## Ga3AlN2P2 (space group P3m1)
DFT-r2SCAN results
remark: doubtful: differences from other cells or methods may come from unequal k-meshes, smearings or other settings; without LO-TO splitting
highest Γ-point phonon frequency: 630 cm^-1

## ordered Rb2Se0.5Te0.5 (space group R-3m)
DFT-PBEsol results
theoretical band gap: 1.78 eV